Simulation summary

We ran PET-OMat-S (machine-learned potential) on Cu2InGaS4 [I-4] and found that its mean atomic volume is 20.4 Å³/atom.

We ran PET-OMAD-S (machine-learned potential) on dicopper tin trisulfide [Imm2, no. 44] (pressure: 3 GPa) and found that its min. optical phonon freq. at Γ (imag. as negative) is 56.54 cm⁻¹.

We ran GGA-PBEsol on BaHSI [P63mc] and found that its E<sub>f</sub> is -1.39 eV atom⁻¹.

When Se<sub>6</sub>SnVZr [R3, no. 146] is calculated with r2SCAN+rVV10 (remark: without LO-TO splitting), the highest-frequency Γ mode without LO–TO splitting is 265 cm⁻¹.